DFT results

DFT-PBE predicts that hafnium tantalum boride (HfTaB$_{4}$) (Immm) (remark: doubtful: it includes the strain energy of another functional's geometry) has a mixing energy relative to HfB$_{2}$ and TaB$_{2}$ in the P6/mmm structure of -7.604 meV per atom.